DFT results

formula  symmetry  case  method  remark  result
diamond cubic Si  Fd-3m  interstitial B atom, charge -1, C1 but nearly Cs symmetry, local vibrational mode: the 2nd highest of 3, mainly a stretch of Si-B  PBEsol at r²SCAN's lattice  -  vibrational wavenumber in the harmonic approximation using a cell with 64 sites and a single k point 593 1/cm
Q³ α-cristobalite SiO2(101) surface (4.9 SiOH nm⁻²)  -  band of the O-H stretch of OH bonded to Si (the higher in wavenumber of 2 such; one mode per cell) at the reacting site after the step O-Hf(C5H5)(NMe2)2* → O-HfH(C5H5)(NMe2)* + MeN=CH2 (earlier: HfCp(NMe2)3 binds at O-H and loses NMe2 as HNMe2), lateral cell size 1.6 nm²  DFT (PBEsol)  such values missed their lab check in r2SCAN+rVV10; the product may have lower forms  vibrational frequency in the harmonic approximation 3329 1/cm